LaCuGa3 (I4mm)
functional: r2SCAN
per-atom electron population of the occupied La(5d) states: 2.2
centroid of the occupied La 5d PDOS (E_F = 0): -2.41 eV
per-atom electron population of the occupied La(4f) states: 0.2
centroid of the occupied La 4f PDOS (E_F = 0): -1.69 eV
per-atom electron population of the occupied Cu(3d) states: 9.7
centroid of the occupied Cu 3d PDOS (E_F = 0): -3.51 eV